At the DFT-r2SCAN level, the 13 O atoms (those within 4 Å of the defect) at interstitial H (charge -1; as H on metal; nearest metals Zn at 1.7 Å, Ga at 1.7 Å, Ga at 3.1 Å, In at 3.4 Å and In at 3.4 Å) in a-InGaZnO4 (remark: not checked against measurements; a learned potential made the glass; usually not the lowest form at this charge; includes a lasting rearrangement of the glass; without the cell's charged background, about 0.2 eV higher per unit of positive charge) shows a mean initial-state chemical shift in O 1s binding energy with respect to the same sites in the defect-free host of -0.26 eV.